Calculated properties

| Crystal | Symmetry | Functional | Remark | Mixing enthalpy with respect to F-43m AlSb and F-43m AlP [meV per atom] |
|---|---|---|---|---|
| ordered AlSb0.25P0.75 | P-43m, no. 215 | HSE06 | doubtful: it includes the strain energy of another functional's geometry | 62.67 |
| ordered AlSb0.75P0.25 | P-43m, no. 215 | HSE06 | doubtful: it includes the strain energy of another functional's geometry | 50.92 |